First-principles data

compound	space group	case	functional	remark	result	lab value
hexagonal BaPd2	P6/mmm	-	DFT-PBEsol	-	elastic stiffness constant C33 73.09 GPa; elastic stiffness constant C44 18.90 GPa; Voigt-Reuss-Hill Poisson ratio ν_VRH 0.339; vL (polycrystal) 3.486 km s⁻¹; transverse sound velocity vt of the polycrystalline aggregate 1.721 km s⁻¹; Debye temperature from elastic constants 196.9 K	-
orthorhombic Sc2AgLi	Cmcm	-	LAK	-	DOS near EF (about ±0.2 eV) 0.912 states/eV per atom	-
Lu3AlO6	R3	at 9 GPa	CHGNet 0.3.0 (machine-learned potential)	-	cell volume per atom 11.5 Å³/atom	-
rhombohedral ZrTiPd2Si2	R3m	-	OFR2	-	harmonic average of the effective mass of holes over crystal directions 0.735 m0	-
monoclinic In2O3	C2/m	-	AM05	-	calculated Eg 0.52 eV	In2O3 (cubic, Ia-3): band gap 2.6 eV (indirect, forbidden)
rhombohedral NaCl3	R-3m	[1-100] axis strained uniaxially by -1%	DFT-PBEsol	-	cell volume per atom 29.1 Å³/atom	-
orthorhombic In2TeO6	Cmce	-	DFT-r2SCAN	-	median optical transition energy 7.984 eV	-
monoclinic ScZrCoSi2	C2/m	-	DFT-r2SCAN	-	a-axis lattice constant 9.858 Å; lattice constant b 3.901 Å; c-axis lattice parameter 9.394 Å; volumetric mass density 5.265 g/cc; average distance from each atom to its closest neighbor 2.460 Å; conventional unit cell angle β 118.7 degrees	-
hexagonal NaGeBi	P6_3mc	-	DFT-HSE06	doubtful: it includes the strain energy of another functional's geometry	formation energy -0.11 eV/atom	-
D0a MoNi3	-	(001)-plane biaxial strain: +2.4%, cell clamped out of plane	HSEsol	-	DOS near EF (about ±0.2 eV) 0.462 states/eV per atom; E(ε) − E(0) 23.48 meV per atom; direction-averaged in-plane stress σip (positive for tension) 13.38 GPa	-
monoclinic PbSbSe2I	C2/m	external pressure of 4.5 GPa	DFT-r2SCAN	-	harmonic average of the effective mass of holes over crystal directions 0.459 m0	-
paraelectric thiourea (CH4N2S)	-	-	r2SCAN+D3(BJ)	doubtful	harmonic average of the effective mass of holes over crystal directions 1.248 m0	-
tetragonal Sc4Pd4Cu4Ga2AlIn	I-42m	-	DFT-r2SCAN	-	DOS near EF (about ±0.4 eV) 0.472 states/eV per atom	-
monoclinic Rh2BiAsS2	P2_1	-	DFT-r2SCAN	-	calculated Eg (direct) 1.143 eV	-
tetragonal Ag2CuRu2	I4/mmm	-	DFT-r2SCAN	-	volumetric mass density 10.88 g/cc; average distance from each atom to its closest neighbor 2.630 Å; a-axis lattice constant 2.761 Å; c-axis lattice parameter 19.28 Å; average distance from the Ru site to its 13 nearest neighbors 2.812 Å	-
TiNb4N5	C2/m	at 3 GPa	DFT-r2SCAN	-	a-axis lattice constant 10.32 Å; lattice constant b 3.036 Å; c-axis lattice parameter 7.637 Å; volumetric mass density 7.795 g/cc; average distance from each atom to its closest neighbor 2.145 Å; minimum distance from Ti to its nearest neighbors 2.085 Å	-
CoGe2	P42/mnm	+3% biaxial strain in the (001) plane	PET-OMat-S (machine-learned potential)	-	cell volume per atom 17.6 Å³/atom	-
orthorhombic WNb2Pt	Amm2	lattice fixed to that of WMo2Pt	DFT-PBEsol	doubtful: a control may not isolate what it is meant to, or may not be quite as described	DOS near EF (about ±0.2 eV) 0.884 states/eV per atom	-
triclinic C10H6Se2	P-1	biaxially strained by -1% in the (001) plane	HSE06+D3	-	a-axis lattice constant 5.687 Å; lattice constant b 7.858 Å; c-axis lattice parameter 10.05 Å; volumetric mass density 2.179 g/cc; average distance from each atom to its closest neighbor 1.237 Å; minimum distance from C to its nearest neighbors 1.079 Å	-
trigonal Ca2PI	P3m1	-	DFT-PBEsol	-	calculated Eg (direct) 2.108 eV	-
monoclinic Ca2LuAgTe4	P2/m	-	DFT-PBEsol	-	B0 49 GPa	-
MnRhCoSi	F-43m	-1% biaxial strain in the (001) plane	DFT-PBEsol	-	total magnetic moment per atom 1.25 μB/atom	-
CaGeS2	Fd-3m	-	vdW-DF3-opt2	-	harmonic average of the effective mass of holes over crystal directions 1.165 m0; isotropic shear modulus μ (Hill approximation) 41.37 GPa; VRH-averaged elastic modulus E 102.2 GPa; elastic stiffness constant C11 156.9 GPa; elastic stiffness constant C12 17.86 GPa	-
tetragonal Zr2Pd2InAs	I-42d	-	DFT-PBEsol	doubtful	harmonic average of the effective mass of holes over crystal directions 0.481 m0	-
TaWMoCo5	Amm2	-	PET-OMat-S (machine-learned potential)	-	cell volume per atom 12.6 Å³/atom	-
orthorhombic WNi2	Cmcm	biaxially strained by -1% in the (001) plane	MACE-MPA-0 (machine-learned potential)	-	E(ε) − E(0) 3.572 meV per atom; direction-averaged in-plane stress σip (positive for tension) -4.614 GPa	-
rhombohedral Li7TaO6	R3	-	vdW-DF-C09	-	harmonic average of the effective mass of holes over crystal directions 1.162 m0	-
cubic Mg6TiO8	Fm-3m	-	SevenNet-l3i5 (machine-learned potential)	-	cell volume per atom 10.3 Å³/atom	-
TaCu	Pm-3m	-	DFT-r2SCAN	-	B0 204 GPa	-
tetragonal Ba4Bi2O	I4mm	-	rSCAN	doubtful: it includes the strain energy of another functional's geometry	formation energy -1.65 eV/atom	-
monoclinic Co3Ni4Pt	P2/m	-	DFT-r2SCAN	-	total magnetic moment per atom 1.11 μB/atom	-
cubic CaLa2O4	Fd-3m	-	MACE-MPA-0 (machine-learned potential)	-	formation energy -3.36 eV/atom	-